compound, symmetry, case, functional, result
Ta4Os2NiPdSn4, I-4, -, HSE06, volume 19.3 Å³/atom
orthorhombic CaSiOSe2, No. 19, -, PBEsol, volume 21.4 Å³/atom
rhombohedral PtWSe4, No. 166, -, OFR2, theoretical band gap 0.00 eV
TiZr3O8, P-4m2, on the lattice of HfZr3O8, PBEsol, lowest optical phonon at the zone centre (negative if imaginary) -188.9 cm⁻¹; mean electronic relative permittivity 6.338; long-wavelength refractive index (mean over directions) 2.518; birefringence (extraordinary less ordinary index) -0.266
hexagonal Hf2ScN, No. 194, "biaxial ε_∥ = -3%, (10-10) plane", PET-MAD-S 1.6 (machine-learned potential), volume 16.9 Å³/atom
Cr3Si-type trimolybdenum silicide, -, -, PBEsol, reflectance at 589 nm 56.07 %; refractive index at 589 nm 4.138; refractive index at 193 nm 1.783; extinction coefficient at 193 nm 2.683
BaPbAl4S8, P422, -3% biaxial strain in the (100) plane, LDA, theoretical band gap 2.89 eV
CaRuFeP2, I-4m2, -, PBEsol+DMFT, largest lasting moment of a d shell in the paramagnet 0.190 μB; largest instantaneous moment of a d shell 1.679 μB; mass enhancement of the quasiparticles 1.222
monoclinic Hf2Ti4NiSb, No. 6, "+1.6% biaxial strain in (100), no Poisson relaxation", HSE06, theoretical band gap 0.00 eV
monoclinic Pt4RhCu5, No. 12, -, PBEsol, volume 13.2 Å³/atom
tetragonal HfNiGe, No. 129, -, MACE-MPA-0 (machine-learned potential), lowest optical phonon at the zone centre (negative if imaginary) 77.88 cm⁻¹
cubic Ni7Si, No. 225, -, SOGGA, theoretical band gap 0.00 eV
Ga2AlAs2Bi, P3m1, on the lattice of Ga2AlAs2Sb, GAM, elastic constant C44 23.79 GPa; Poisson's ratio (Hill average) 0.279; longitudinal speed of sound in a polycrystal 4.087 km/s; transverse speed of sound in a polycrystal 2.262 km/s; elastic Debye temperature 250.7 K
tetragonal Ga3B2P2Sb3, No. 119, -, r²SCAN, density of states within about 0.2 eV of the Fermi level 0.063 states/eV per atom
orthorhombic PbGe4Se5, No. 71, -, PBEsol, volume 23.0 Å³/atom
AlGaN2, P3m1, -, LDA, formation energy -1.19 eV/atom